Computed values

Formula; Space group; System; Functional; Remark; Workfunction [eV]
Be6NiZn; R-3m; (11-20) slab, 3.7 Å film; HSE; -; 4.99
VTe4; -; 2D sheet; r²SCAN; doubtful; 5.06
VCr5; Cmmm; (100) slab, 12.0 Å film; GGA-PBEsol; -; 4.88
Au2Sn; I4/mmm; (101) slab, 10.2 Å film; r2SCAN+SOC; doubtful; 4.34
PdHg; P213; (001) slab, 7.8 Å film; HSEsol+SOC; -; 4.65
YCoGe2; Cmcm; (100) slab, 10.2 Å film; GGA-PBEsol; -; 4.18
BaPt4Si4; I4/m; (001) surface, 9.2 Å film; GGA-PBEsol; -; 4.34
MoNi3; P63/mmc; (10-10) slab, 13.0 Å film; GGA-PBEsol; -; 4.71
Mg3Y4Bi; R-3m; (11-20) slab, 13.3 Å film; GGA-PBEsol; -; 3.67
Ta3W2Mo2; P-1; (100) slab, 8.1 Å film; r2SCAN+rVV10; -; 4.09
Sc5ZrAu4; P4/mmm; (110) surface, 7.0 Å film; HSE; -; 3.48
NaFe2Sb2; I4/mmm; (100) surface, 3.5 Å film; LDA; -; 4.35
ErMn2Ge2; I4/mmm; (100) slab, 5.8 Å film; r²SCAN; doubtful: the cell isn't fully relaxed; 4.00
CaIrIn2; Cmcm; (001) slab, 8.0 Å film; r²SCAN; -; 3.82
V5Cr3; -; film, in (110) orientation,, about 8 Å thick, with Ti for the outermost Cr; HSE; -; 4.74
Sc2ZrO; P63/mmc; (11-20) slab, 6.3 Å film; HSE; -; 3.29